Calculated properties

Au4 In1 Sn3 Sr2 (P-4m2), Mg substitutional on In (Mg_{In}), 1 in 4 by r²SCAN+SOC → D(E) averaged from about 0.4 eV below to about 0.4 eV above EF 0.371 states/eV per atom
In1 P1 S1 Zn1 (R3m) by PBEsol → hole effective mass mh* harmonically averaged over directions 0.204 mₑ, arithmetic mean of the Voigt and Reuss shear moduli 31.12 GPa, VRH Young's modulus 81.05 GPa, elastic tensor component C11 116.1 GPa, elastic tensor component C12 46.40 GPa
Ir2Co2NiAl5 (P2/m), (110) surface, 7.9 Å film by PBEsol → D(E) averaged from about 0.2 eV below to about 0.2 eV above EF 0.608 states/eV per atom
cubic Co2FeSi (Fm-3m), substitutional Na on the Co site, 1-in-16 replacement by HSE06 → substitutional energy 4.57 eV
InSn3 (I4/mmm), Pb substituting for In, 1 in 8 by HSE06 (remark: doubtful) → D(E) averaged from about 0.4 eV below to about 0.4 eV above EF 0.422 states/eV per atom
Cl6 Ir1 Li2 (R-3) by r²SCAN+D3(BJ) → total magnetic moment per atom 0.11 μB per atom
Cu2 Y3 (110) surface (Cmmm), 8.5 Å film by mBEEF (remark: doubtful: it includes the strain energy of another functional's geometry) → surface formation energy 1.17 J m-2
YAB (YAl3B4O12) (R32), Ge substitutional on B (Ge_{B}) (site 1 of 2), 1 in 8 by LDA (remark: doubtful: differences from other cells or methods may come from unequal k-meshes, smearings or other settings) → largest single-site spin moment (m_max) 0.203 Bohr magnetons
Ac1 K1 Se1 Te1 (R3m), Bi substitutional on Se (Bi_{Se}), 1 in 7 by r2SCAN → computed widest gap in the density of states around EF 1.209 eV, computed HOMO-LUMO gap 0.376 eV
AuInTe2 (Pccm) by rVV10 → lowest optical phonon frequency at Γ (imaginary shown as negative) 22.49 1/cm
CeScSb (I4/mmm) by PBEsol → lattice parameter a 4.403 angstrom, length of lattice vector c 16.25 angstrom
Fe6 Mn1 Ni2 Pt1 (P4mm) by SevenNet-0 (machine-learned potential) → formation enthalpy -0.02 eV per atom
Mg3Ir2RhGa3 (P-62m), (10-10) surface, 12.6 Å film by PBEsol → surface formation energy 1.70 J m-2
As2 Bi1 S3 Y6 (P-1), neutral S-site vacancy (V_{S}) (site 2 of 2), 36-atom cell, from the pure elements by r2SCAN → ΔEf 4.80 eV
Fe14AlSi (P4/mmm), Ni substituting for Fe (site 3 of 5), 1 in 28 by r²SCAN+rVV10 (remark: doubtful: it includes the strain energy of another functional's geometry) → substitutional energy 0.20 eV
Ca4 Ga1 P1 (P4/mmm) by HSE06 → D(E) averaged from about 0.4 eV below to about 0.4 eV above EF 0.290 states/eV per atom